Computed values

## free-standing Hf0.5Zr0.5O2 slab (parent phase: monoclinic P21/c, orientation: (001), cation layers: 6), Hf and Zr in alternate planes, 2×1 cell, bare, doped with 1 Ta for Hf and 1 N for O per 53 Å² cell, dopants in the outermost cation layer at the face with the lower vacuum level before doping
PBEsol on r²SCAN+rVV10 geometries results
remark: the same calculation in r2SCAN+rVV10 missed its lab check
energy of segregation from the centre of the film (negative if favourable): -0.602 eV per Ta